According to HSE, Cs2ZnRu(CN)6 (Fm-3m, No. 225) has an optical permittivity ε_opt of 2.84, a refraction index of 1.69, a birefringence Δn of 0.000, a below-gap reflectance of 0.065 and an electronic polarizability α_e of 27.1 Å³ per formula unit.
According to HSE, Cs2NaAl3F12 (R-3m, No. 166) has an optical permittivity ε_opt of 1.99, a refraction index of 1.41, a birefringence Δn of 0.004, a below-gap reflectance of 0.029 and an electronic polarizability α_e of 15.4 Å³ per formula unit.
Experiment gives Ba2GeO4 (Pnma) a refractive index of 1.87 (orthorhombic, at 589 nm, greatest principal value). At the r²SCAN level, barium orthogermanate (Pnma, No. 62) shows an optical permittivity ε_opt of 3.06, a phonon contribution to the static permittivity of 7.64, a refraction index of 1.75, a birefringence Δn of 0.017, a below-gap reflectance of 0.074 and an electronic polarizability α_e of 13.4 Å³ per formula unit.
According to HSE, Sr2InTaO6 (I4/m, No. 87) has an optical permittivity ε_opt of 3.92, a refraction index of 1.98, a birefringence Δn of 0.021, a below-gap reflectance of 0.108 and an electronic polarizability α_e of 15.8 Å³ per formula unit.
At the r²SCAN level, LiNd2HO3 (Immm, No. 71) shows an optical permittivity ε_opt of 4.94, a phonon contribution to the static permittivity of 19.6, a refraction index of 2.22, a birefringence Δn of 0.121, a below-gap reflectance of 0.144 and an electronic polarizability α_e of 11.0 Å³ per formula unit.
At the r²SCAN level, Al3O3(PO4) (R3m) shows an optical permittivity ε_opt of 2.78, a phonon contribution to the static permittivity of 4.27, a refraction index of 1.67, a birefringence Δn of 0.009, a below-gap reflectance of 0.062 and an electronic polarizability α_e of 9.89 Å³ per formula unit.
At the r²SCAN and r²SCAN+rVV10 level, beta-bismuth monoiodide (C2/m, No. 12) shows an optical permittivity ε_opt of 8.70, a phonon contribution to the static permittivity of 8.14, a refraction index of 2.95, a birefringence Δn of 0.633, a below-gap reflectance of 0.244 and an electronic polarizability α_e of 13.9 Å³ per formula unit.
According to r²SCAN, PbZnP2O7 (P21/c) has an optical permittivity ε_opt of 3.24, a phonon contribution to the static permittivity of 9.70, a refraction index of 1.80, a birefringence Δn of 0.044, a below-gap reflectance of 0.082 and an electronic polarizability α_e of 14.5 Å³ per formula unit.
At the HSE level, BaLaAuSe2S (Cmcm, No. 63) shows an optical permittivity ε_opt of 6.70, a refraction index of 2.59, a birefringence Δn of 0.141, a below-gap reflectance of 0.196 and an electronic polarizability α_e of 25.4 Å³ per formula unit.
According to r²SCAN, BaWTeO5F2 (P21/c, No. 14) has an optical permittivity ε_opt of 3.61, a phonon contribution to the static permittivity of 13.4, a refraction index of 1.90, a birefringence Δn of 0.273, a below-gap reflectance of 0.096 and an electronic polarizability α_e of 17.0 Å³ per formula unit.
According to PBEsol+U, copper molybdate-III (P-1, No. 2) has an optical permittivity ε_opt of 6.60, a phonon contribution to the static permittivity of 10.5, a refraction index of 2.57, a birefringence Δn of 0.448, a below-gap reflectance of 0.193 and an electronic polarizability α_e of 10.4 Å³ per formula unit.
At the r²SCAN and HSE06 level, K4IrO4 (C2/m, No. 12) shows an optical permittivity ε_opt of 3.10, a phonon contribution to the static permittivity of 4.11, a refraction index of 1.76, a birefringence Δn of 0.264, a below-gap reflectance of 0.076 and an electronic polarizability α_e of 16.7 Å³ per formula unit.